First-principles data

delafossite CuLaO2 (space group R-3m) / PBEsol (remark: doubtful) / effective mass of electrons 0.74 m_e
ordered Ga0.5Al0.5Sb (space group P-4m2), +2.4% biaxial strain in the (001) plane / PBEsol+D3(BJ) (remark: doubtful: the gap is so narrow that the bands may be inverted) / effective mass of electrons 0.11 m_e
GaB2N2P (space group I-4m2), +1.2% biaxial strain in the (001) plane / r2SCAN (remark: doubtful) / effective mass of electrons 0.48 m_e
Na4I3Cl (space group Pm-3m) / PBE / effective mass of electrons 0.31 m_e